Computed values

## isolated Cu adatom on Cu(100) with 0.25 ML of Ru substituted into the surface layer
transition-state theory on RPBE with PBEsol's prefactor results
remark: not checked against measurements; the slab's magnetism may be an artefact; the added element's arrangement is assumed
rate per path of hopping in the easiest direction (25 °C): 1600 s⁻¹
rate per path of hopping in the easiest direction (100 °C): 120000 s⁻¹
rate per path of hopping in the easiest direction (250 °C): 1.7e+07 s⁻¹
rate per path of hopping in the easiest direction (400 °C): 2.5e+08 s⁻¹